Calculated properties

bixbyite In2O3 (Ia-3), zinc–hydrogen defect pair (Zn_In–H_i), charge 0, C1 symmetry, local vibrational mode: the 2nd highest of 3, a bend or wag of H across its bond to O | PBEsol at r2SCAN's lattice | harmonic wavenumber: 1132 cm-1
gallium in place of an tungsten atom in amorphous W2N, average over sites | r2SCAN (remark: not checked against measurements; a learned potential made the glass; sites were chosen for an easy hop of the host's atom) | binding energy to a neighbouring W vacancy (positive if they attract): 0.04 eV